Calculated properties

an O vacancy near the interface of amorphous SiO2 on β-Ga2O3(010), 5.8 Å into the amorphous SiO2 from interface 1, at a site bonded to 2 Si by TASK (remark: one site in one model; includes a wider rearrangement of the stack; not converged with the cell's size; the same calculation in HSE06 missed its lab check) → ε(+2/0) above the β-Ga2O3 valence band maximum 1.70 eV